Simulation summary

Sc3CoGa3Sn2 (P-62m), (10-10) surface, 6.0 Å film by DFT-PBEsol => workfunction 4.00 eV
VW$_{3}$S$_{5}$Se$_{3}$ (P3m1), neutral vanadium self-interstitial, 36 atoms per supercell by PBEsol+DMFT => largest screened d-shell local moment in the paramagnetic phase 2.356 μB, largest instantaneous d-shell magnetic moment 2.696 μB
SnCu$_{4}$SiSe$_{2}$Te$_{4}$ (Cm) by SCAN => electronic DOS in a window of about ±0.4 eV centered on the Fermi energy 0.230 states/eV per atom
cubic perovskite strontium metasilicate, H-on-O substitution, 1/24 substitution by DFT-PBEsol => substitution energy 5.65 eV